CrAg3Te4 (space group Imm2) was studied in PET-OMat-S (machine-learned potential), where its polycrystalline shear modulus in the Voigt-Reuss-Hill approximation equals 4.29 GPa, its Hill-averaged Young's modulus equals 11.75 GPa, its highest Γ-point phonon frequency of the simulation cell equals 259.6 cm-1, its configurational energy (P-43m ordering taken as zero) equals 43.72 meV atom⁻¹, its Poisson's ratio νH in the Hill approximation equals 0.370 and its longitudinal wave speed cL in a polycrystal equals 1.867 km/s.
MgZn5Se2Te4 (space group P3m1) was studied in GGA-PBEsol, where its electron effective mass m* equals 0.11 mₑ.
Within rev-vdW-DF2, NbW3S3Se5 (space group P3m1) (+1% biaxial strain in the (0001) plane) is found to have a volume of 20.2 Å³/atom.
Within HISS, GdCoPbSi2 (space group C2) is found to have a magnetic moment of 1.35 μ_B/atom.
MnSeTe (space group P3m1) was studied in HSE, where its magnetic moment equals 1.02 μ_B/atom.
AgCu2TiSe4 (space group I-42m) was studied in PBEsol+DMFT, where its calculated E_gap equals 0.00 eV.
Within SevenNet-l3i5+D3(BJ) (machine-learned potential), InSeO3F (space group P-1) is found to have a bulk elastic modulus of 36 GPa.
Within r²SCAN, CSe2 (space group Cmce) (remark: doubtful) is found to have an electron effective mass m* of 1.62 mₑ.